First-principles data

r2SCAN+rVV10 gives the reaction O-[C5H13O2Si]* + Ru(EtCp)2 → O-Ru(EtCp)* + [C5H13O2Si]EtCp (Ru(EtCp)2 = bis(ethylcyclopentadienyl)ruthenium) at a full inhibitor layer of trimethoxy(propyl)silane (bound by Si(nPr)(OMe)3 + H* → SiC5H13O2* + CH4O; 2.8 per nm²), less one molecule per cell, on amorphous SiO$_{2}$ with 4.1 OH/nm² (1.45 nm² surface unit cell) (remark: not checked against measurements; from a constrained structure, not a true saddle; one patch of a glass that a learned potential made; the slab has a lower form) an E$_{TS}$ − E(separated reactants) of 4.36 eV and an energy barrier with respect to the adsorbed state of 5.20 eV.
rev-vdW-DF2//r2SCAN+rVV10 predicts that the reaction [C4H9S]* + Hf(NMe2)4 → NMe2* + [C4H9S]Hf(NMe2)3 (Hf(NMe2)4 = tetrakis(dimethylamido)hafnium) at a full inhibitor layer of butanethiol (bound by BuSH → C4H9S* + ½ H2; 5.7 per nm²) on bare Ru(0001) (1.57 nm² cell) (remark: not checked against measurements; a surface atom is drawn up, over an unknown barrier; an inhibitor lifts off the surface, over an unknown barrier; from a constrained structure, not a true saddle) has an E$_{TS}$ − E(separated reactants) of 5.15 eV and an energy barrier with respect to the adsorbed state of 5.64 eV.
r2SCAN+rVV10 predicts that the reaction [C2H5O]* + HfCl4 → Cl* + [C2H5O]HfCl3 at a full inhibitor layer of ethanol (bound by EtOH → C2H5O* + ½ H2; 6.7 per nm²), less one molecule per cell, on clean (110) surface of tungsten (1.48 nm² surface unit cell) (remark: not checked against measurements; from a constrained structure, not a true saddle; the reference layer relaxed to a lower form; the top may be a constrained point on the way into the layer) has an E$_{TS}$ − E(separated reactants) of 0.56 eV.
r2SCAN+rVV10 predicts that the reaction N-H* + MoOF4 → N-MoOF3* + HF at a full inhibitor layer of acetylacetone (enol) (bound by Hacac + NH2* → C5H7O2* + NH3; 3.4 per nm²) on amorphous Si3N4 with 4.3 NH2 and 4.3 NH per nm² (1.16 nm² cell) (remark: not checked against measurements; from a constrained structure, not a true saddle; its edge-sharing tetrahedra may be unusually reactive; one patch of a glass that a learned potential made; the slab has a lower form) has an E$_{TS}$ − E(separated reactants) of 0.49 eV, an energy barrier with respect to the adsorbed state of 1.80 eV and a TS energy on the inhibited surface relative to that on the uninhibited surface, each at its best site of 1.16 eV.